Simulation summary

tetragonal SnAl2ZnAs4 in I-42m, (102)-oriented surface by RPBE (remark: relaxed again to a volume 10% larger than its try's) -> E_ads(H) from RPBE 0.00 eV
monoclinic Ni4CuSr6O15 in C2, element: O, face: (1 0 1) by r2SCAN -> formation energy of a surface O vacancy 1.30 eV